Calculated properties

## gaseous CF3C≡CH, name: 3,3,3-trifluoropropyne
PBE0-D3(BJ)//ωB97X-D3(BJ) results
IE_v: 11.93 eV
AIE: 11.59 eV